Computed values

Ni2GeSi, (100) film, about 9 Å thick, with Pt for the outermost Ge | PBE | density of states N(E) averaged over approximately E_F ± 0.2 eV: 0.544 states/eV per atom
Co2ZrSi2 (I4/mmm), (100) surface, 3.7 Å film | vdW-DF-cx | density of states N(E) averaged over approximately E_F ± 0.2 eV: 0.897 states/eV per atom
monoclinic TiSn₂SSe₅ (Cm), 2D form, number of layers: 2 | PBE | density of states N(E) averaged over approximately E_F ± 0.2 eV: 0.241 states/eV per atom
TiPdSi2 (Pmn21) | PBE | density of states N(E) averaged over approximately E_F ± 0.2 eV: 0.407 states/eV per atom
rock-salt titanium(III) nitride (001) (Fm3̄m), 12.6 Å thick film | PW91 | density of states N(E) averaged over approximately E_F ± 0.2 eV: 0.358 states/eV per atom
LaFe₂P₂, (101) slab, film thickness ~7 Å, plane indexed on the ordered lattice, Bi replacing the outermost P atoms | PBE | density of states N(E) averaged over approximately E_F ± 0.2 eV: 0.633 states/eV per atom | spin polarization near the Fermi level: -35.02 % | maximum spin magnetic moment on a single atom: 1.919 μ_B
tetragonal TiMoN (I4₁md) | PBEsol | density of states N(E) averaged over approximately E_F ± 0.2 eV: 0.818 states/eV per atom | Hill-averaged shear modulus G_H: 89.99 GPa | Hill Young's modulus E_H: 234.1 GPa | single-crystal elastic constant C11: 452.0 GPa | single-crystal elastic constant C12: 208.9 GPa | single-crystal elastic constant C13: 135.1 GPa
L12 Pt₃Fe (111), 8.9 Å thick film | PBEsol (remark: not the ground state; doubtful) | density of states N(E) averaged over approximately E_F ± 0.2 eV: 1.045 states/eV per atom
trigonal HfZrTiSe₆ (P312), 2D form, number of layers: 2 | PBE+D3(BJ) (remark: doubtful) | density of states N(E) averaged over approximately E_F ± 0.2 eV: 0.111 states/eV per atom
tetragonal iron hemiboride (101) (I4/mcm), 6.4 Å thick film | PBEsol | density of states N(E) averaged over approximately E_F ± 0.2 eV: 0.838 states/eV per atom | spin polarization near the Fermi level: -35.27 % | maximum spin magnetic moment on a single atom: 2.464 μ_B
cubic columbium carbide (NbC) (F4̄3m), (110) slab, 6.8 Å thick film | PBEsol | density of states N(E) averaged over approximately E_F ± 0.2 eV: 0.326 states/eV per atom
η2-AlCu (100) (C2/m), 10.9 Å thick film | PBE | density of states N(E) averaged over approximately E_F ± 0.2 eV: 0.324 states/eV per atom
platinum monosilicide (PtSi), (100) slab, ~11 Å thick, outermost Si replaced by Al | PBEsol | density of states N(E) averaged over approximately E_F ± 0.2 eV: 0.447 states/eV per atom
B27 titanium monosilicide (001), 9.8 Å thick film | PBE | density of states N(E) averaged over approximately E_F ± 0.2 eV: 0.822 states/eV per atom
Pt3Zn, (111) film, about 9 Å thick, with Al for the outermost Zn | PBEsol | density of states N(E) averaged over approximately E_F ± 0.2 eV: 0.857 states/eV per atom
rock-salt scandium monobismuthide (Fm3̄m) | PBE | density of states N(E) averaged over approximately E_F ± 0.2 eV: 0.195 states/eV per atom | Fermi velocity averaged over the Fermi surface: 6.400 10⁵ m/s